{"compound": "C20H10N4S2", "space_group": "P-1", "method": "TPSSh", "calculated band gap [eV]": 1.14}
{"compound": "InAuNi4", "space_group": "C2/m", "system": "at 5 GPa", "method": "SCAN", "calculated band gap [eV]": 0.00}
{"compound": "SnNaF2Br", "space_group": "P21/m", "method": "HSE06", "calculated band gap [eV]": 4.21}
{"compound": "ordered Cd2Ge0.5Si0.5O4", "space_group": "P2/m", "system": "on the lattice of Cd4SnSiO8", "method": "evGW@r2SCAN", "calculated band gap [eV]": 2.01}
{"compound": "Pb2Bi2O7", "space_group": "Fd-3m", "method": "HSE06", "calculated band gap [eV]": 3.06}
{"compound": "In9Au3SrBa2", "space_group": "Fmm2", "method": "HSE06", "calculated band gap [eV]": 0.00}
{"compound": "Sn5GaMn6Zr", "space_group": "P-6m2", "method": "optB88-vdW", "calculated band gap [eV]": 0.00}
{"compound": "C7H5BrO2", "space_group": "P21", "method": "rVV10", "calculated band gap [eV]": 2.16}
{"compound": "C5H4N2O3Se2", "space_group": "P-1", "system": "at 2 GPa", "method": "evGW0@PBEsol", "calculated band gap [eV]": 3.90}
{"compound": "Ga3In4P3As4", "space_group": "R3m", "system": "at 6 GPa", "method": "PBEsol", "calculated band gap [eV]": 0.24}
{"compound": "MoVTa", "space_group": "Imma", "system": "+2.4% shear strain between [010] and [001]", "method": "r²SCAN", "calculated band gap [eV]": 0.00}
{"compound": "BiScPb2O6", "space_group": "R-3", "system": "+1.5% uniaxial strain along [0001], other dimensions held", "method": "HSE06", "calculated band gap [eV]": 2.77}
{"compound": "CuLu3GeS7", "space_group": "P63", "system": "at 5 GPa", "method": "r²SCAN", "calculated band gap [eV]": 2.04}
{"compound": "HT-CoLiO2", "method": "r²SCAN", "calculated band gap [eV]": 1.85}
{"compound": "CdGaInO4", "space_group": "R3m", "method": "PBEsol", "calculated band gap [eV]": 0.65}
{"compound": "C4H6N2Se4", "space_group": "P-1", "system": "at 1 GPa", "method": "TM", "calculated band gap [eV]": 0.89}
{"compound": "Mo6SnGa", "space_group": "P4/mmm", "method": "r²SCAN", "calculated band gap [eV]": 0.00}
{"compound": "Ru4RhNi", "space_group": "P3m1", "system": "at 7.5 GPa", "method": "AM05", "calculated band gap [eV]": 0.00}
{"compound": "GaNiPdHf", "space_group": "F-43m", "method": "SCAN", "calculated band gap [eV]": 0.00}
{"compound": "HgPbSSe", "space_group": "P3m1", "method": "GW (G₀W₀@HSE06)", "calculated band gap [eV]": 1.18}
{"compound": "ordered Sn0.5Ge0.5Ga2Se4", "space_group": "R3m", "method": "LDA", "calculated band gap [eV]": 0.00}
{"compound": "ordered W0.5Mo0.5S0.5Se1.5", "space_group": "P21/m", "system": "at 1.5 GPa", "method": "GW (G₀W₀@PBE)", "calculated band gap [eV]": 1.13}
{"compound": "TaMo2TiSi4", "space_group": "Pmm2", "method": "PBEsol", "calculated band gap [eV]": 0.00}
{"compound": "TaAuLi2Se2S2", "space_group": "Fmm2", "method": "evGW@r2SCAN", "calculated band gap [eV]": 1.88}